First-principles data

[r2SCAN+D3(BJ)-ATM] Nb3WCN3(11-20) in P3m1, no. 156, 4.4 Å thin film: specific surface energy = 3.60 J/m²
[r2SCAN+D3(BJ)] Cd4ZnSe5 in R3m, (11-20) surface, 4.2 Å film (remark: doubtful: it includes the strain energy of another functional's geometry): specific surface energy = 0.40 J/m²
[DFT (PBEsol)] ScAu8Ga2(100) in P-1, no. 2, 9.9 Å thin film: specific surface energy = 1.08 J/m²
[DFT (PBEsol)] Sc4Ru2ZnGa(11-20) in R-3m, no. 166, 6.9 Å thin film: specific surface energy = 1.60 J/m²
[CHGNet 0.3.0 (machine-learned potential)] TiTaMo3(100) in Fmm2, no. 42, 9.5 Å thin film: specific surface energy = 2.19 J/m²
[r2SCAN meta-GGA] Co3PdNi2(11-20) in P3m1, no. 156, 7.6 Å thin film: specific surface energy = 2.05 J/m²
[HSEsol+SOC] Ti4MoC4(001) in I4/m, no. 87, 8.6 Å thin film (remark: doubtful: it includes the strain energy of another functional's geometry): specific surface energy = 1.94 J/m²
[Stillinger-Weber (force field)] HgZn4STe4(100) in Imm2, no. 44, 8.5 Å thin film: specific surface energy = 0.71 J/m²
[r2SCAN meta-GGA] CsPdBr3(010) in C2/m, no. 12, 5.4 Å thin film: specific surface energy = 0.07 J/m²
[WC] Cs2AuH5(100) in I4mm, no. 107, 6.2 Å thin film (remark: doubtful: it includes the strain energy of another functional's geometry): specific surface energy = 0.13 J/m²
[DFT (PBEsol)] Sr2NbN3 in C2/c, (001) surface, 18.7 Å film: specific surface energy = 0.92 J/m²
[r2SCAN meta-GGA] PtCu5Zn6 in Immm, (001) surface, 17.2 Å film: specific surface energy = 1.48 J/m²
[DFT (PBEsol)] CrCo2Ge Heusler alloy(110), 4.0 Å thin film: specific surface energy = 2.15 J/m²
[N12] PdAu4Al(010) in Amm2, no. 38, 8.0 Å thin film (remark: doubtful: it includes the strain energy of another functional's geometry): specific surface energy = 1.09 J/m²
[PET-OMat-S+D3(BJ) (machine-learned potential)] MgCd2STe2(010) in Imm2, no. 44, 13.2 Å thin film: specific surface energy = 0.38 J/m²
[r2SCAN meta-GGA] Zr2IrP(010) in P2_1/m, no. 11, 5.7 Å thin film: specific surface energy = 1.97 J/m²